Task: estimate the LDA result for HgMg$_{5}$O$_{6}$ (space group C2/m) (remark: doubtful: it includes the strain energy of another functional's geometry).
Answer: energy of mixing from HgO and MgO in the P3221 structure 62.47 meV/atom

Task: estimate the rev-vdW-DF2 result for Hg$_{2}$MgO$_{3}$ (space group P1) (remark: doubtful: the cell and its end members may not have kept one structure).
Answer: energy of mixing from HgO and MgO in the P3221 structure 114.9 meV/atom

Task: estimate the rev-vdW-DF2 result for HgMg$_{2}$O$_{3}$ (space group C2/m) (remark: doubtful: the cell and its end members may not have kept one structure).
Answer: energy of mixing from HgO and MgO in the P3221 structure 185.2 meV/atom